First-principles data

Formula & Space group & Functional & Enthalpy of mixing ΔH$_{mix}$ from the C2 end members HfZrI$_{4}$Cl$_{2}$ and HfZrBr$_{4}$Cl$_{2}$ [meV per atom] \\
\hline
HfZrI2Br2Cl2 & C2 & rev-vdW-DF2 & 0.245 \\